{"compound": "rutile-type iridium dioxide", "system": "uniaxial strain ε = -3% along [110]", "method": "PET-OMat-S (machine-learned potential)", "frequency of the lowest Γ-point optical mode (negative values denote imaginary frequencies) [cm^-1]": 166.1}
{"compound": "LaAl2Ge2", "space_group": "P-3m1", "system": "biaxial ε_∥ = +1.5%, (0001) plane", "method": "DFT (PBEsol)", "frequency of the lowest Γ-point optical mode (negative values denote imaginary frequencies) [cm^-1]": 98.55}